First-principles data

r2SCAN+rVV10 predicts that a single Mn adatom at an A step (with a square microfacet) of Ir(111) has a closest Ir contact distance at the base of the step of 2.59 Å, a net Bader charge at the bottom of the step of 0.90 e and a magnitude of the Hirshfeld spin moment at the step's foot of 4.34 μB.